- Σ13(320) boundary of Cu with O occupying interstitial position 1: r2SCAN (CP2K, on a learned potential's structure) grain boundary specific resistivity 0.791 fΩ m²
- 6-fold supercell of a Σ = 3 (111) boundary in copper (form II) with carbon occupying interstice 1: r2SCAN (CP2K, on a learned potential's structure, mesh ang: 28, transmission mesh ang: 130) grain boundary specific resistivity 0.433 fΩ m²
- Σ3(112) grain boundary in W with P at interstitial site 2: r2SCAN (CP2K, on a learned potential's structure, mesh ang: 28, transmission mesh ang: 130) grain boundary specific resistivity 1.742 fΩ m²
- a Σ9(221) grain boundary in Co with S in hole 1 and O for its tight atom, in a 2-fold cell: r2SCAN (our DFT code) grain boundary specific resistivity 1.252 fΩ m²
- Ru (101̄3) GB with C and O co-segregated to interstice 1 and the compressed substitutional site respectively: LDA (SIESTA, on a learned potential's structure, single-ζ) grain boundary specific resistivity 0.601 fΩ m²
- Σ13(510) boundary of Mo with S occupying interstitial position 3: r2SCAN (CP2K, on a learned potential's structure, mesh ang: 28, transmission mesh ang: 130) grain boundary specific resistivity 1.084 fΩ m²
- Σ11(332) grain boundary in Mo with C in hole 3 and O for its roomy atom and O for its tight atom: r2SCAN (our DFT code, on a learned potential's structure, transmission mesh ang: 130) grain boundary specific resistivity 1.618 fΩ m²
- a Σ13(510) grain boundary in W with Cl in hole 1: LDA (SIESTA, on a learned potential's structure, basis: double-ζ polarised, mesh ang: 28, reach ang: 12, transmission mesh ang: 130) grain boundary specific resistivity 1.702 fΩ m²
- Σ = 13 (320) rhodium grain boundary with N in place of the tightly packed Rh atom: r2SCAN (CP2K, on a learned potential's structure, mesh ang: 28, transmission mesh ang: 130) grain boundary specific resistivity 0.66 fΩ m²
- Σ27(552) grain boundary in Mo (second configuration): r2SCAN (CP2K, on a learned potential's structure, mesh ang: 28, transmission mesh ang: 130) grain boundary specific resistivity 0.841 fΩ m²
- (202̄3) grain boundary in Ru with interstitial O at site 1: LDA (CP2K, on a learned potential's structure, grid ry: 600, mesh ang: 28, transmission mesh ang: 130) grain boundary specific resistivity 0.715 fΩ m²
- (112̄3) grain boundary in Ru with S substituted at the small-volume site: r2SCAN (CP2K, on a learned potential's structure, mesh ang: 28, transmission mesh ang: 130) grain boundary specific resistivity 0.895 fΩ m²
- Σ3(111) grain boundary in W with O at interstitial site 1: r2SCAN (CP2K, on a learned potential's structure, mesh ang: 28, transmission mesh ang: 130) grain boundary specific resistivity 1.269 fΩ m²
- a (10-11) grain boundary in Ru with C in hole 1, in a 2-fold cell: r2SCAN (our DFT code, on a learned potential's structure, mesh ang: 28, transmission mesh ang: 130) grain boundary specific resistivity 0.534 fΩ m²
- (101̄2) ruthenium grain boundary with the atom at its small-volume site removed: LDA (CP2K, on a learned potential's structure, mesh ang: 28, transmission mesh ang: 130) grain boundary specific resistivity 0.455 fΩ m²
- Σ17(410) grain boundary in Cu (structure 2) with a vacancy at the large-volume site: r2SCAN (CP2K, on a learned potential's structure) grain boundary specific resistivity 0.127 fΩ m²
- Ru (112̄3) GB with S and P co-segregated to interstice 2 and the compressed substitutional site respectively: r2SCAN (CP2K, on a learned potential's structure, mesh ang: 28, transmission mesh ang: 130) grain boundary specific resistivity 1.030 fΩ m²
- Σ5(100) twist GB of Cu co-doped with O in interstitial position 2 and S on the tight Cu site: r2SCAN (our DFT code, on a learned potential's structure) grain boundary specific resistivity 1.082 fΩ m²
- a Σ17(334) grain boundary in Mo with S for its roomy atom and C for its tight atom: r2SCAN (our DFT code, on a learned potential's structure, cutoff ev: 550, lead ang: 30, mesh ang: 32, transmission mesh ang: 180) grain boundary specific resistivity 1.134 fΩ m²
- ruthenium (101̄2) grain boundary co-doped with oxygen (interstitial site 1), carbon (loose substitutional site) and sulfur (tight substitutional site): LDA (SIESTA, on a learned potential's structure, single-ζ) grain boundary specific resistivity 1.045 fΩ m²
- Σ9(221) boundary in molybdenum with oxygen substituting for the host atom at the large-volume site: r2SCAN (our DFT code, on a learned potential's structure, transmission mesh ang: 130) grain boundary specific resistivity 1.106 fΩ m²
- Σ17(530) boundary in molybdenum whose interstice 1 is occupied by carbon: r2SCAN (CP2K, on a learned potential's structure, transmission mesh ang: 130) grain boundary specific resistivity 0.753 fΩ m²
- Rh Σ11(113) GB with Si substituted at its most open site: r2SCAN (CP2K, on a learned potential's structure, mesh ang: 28, transmission mesh ang: 130) grain boundary specific resistivity 0.509 fΩ m²
- Rh Σ19(331) grain boundary co-doped with B in interstitial position 1 and Si on the tight Rh site: LDA (CP2K, on a learned potential's structure) grain boundary specific resistivity 0.866 fΩ m²
- a Σ3(111) grain boundary in Cu with its roomy atom taken out and S for its tight atom, in a 4-fold cell: r2SCAN (our DFT code, on a learned potential's structure, transmission mesh ang: 130) grain boundary specific resistivity 0.736 fΩ m²
- Σ3(112) grain boundary in Ir with O at interstitial site 2: r2SCAN (our DFT code, on a learned potential's structure) grain boundary specific resistivity 0.743 fΩ m²
- 2-fold supercell of the (101̄1) ruthenium grain boundary with nitrogen occupying interstice 1: r2SCAN (CP2K, on a learned potential's structure, mesh ang: 28, transmission mesh ang: 130) grain boundary specific resistivity 0.57 fΩ m²
- Σ3(111) GB in Rh with F segregated to one large-volume and one small-volume substitutional site per 3-fold supercell: LDA (CP2K, on a learned potential's structure) grain boundary specific resistivity 0.693 fΩ m²
- Cu Σ5(210) GB with interstitial C (site 2) and substitutional P (large-volume site): LDA (SIESTA, on a learned potential's structure, single-ζ) grain boundary specific resistivity 0.775 fΩ m²
- Ru (112̄2) GB whose interstitial sites 1 and 3 are occupied by S and O solutes respectively: r2SCAN (CP2K, on a learned potential's structure, mesh ang: 28, transmission mesh ang: 130) grain boundary specific resistivity 0.849 fΩ m²
- a Σ11(332) grain boundary in W with Si in hole 2 and O in hole 3: LDA (CP2K, on a learned potential's structure) grain boundary specific resistivity 1.715 fΩ m²
- Co Σ5(310) GB with interstitial P (site 2) and substitutional C (large-volume site): r2SCAN (our DFT code, mesh ang: 32, transmission mesh ang: 130) grain boundary specific resistivity 1.021 fΩ m²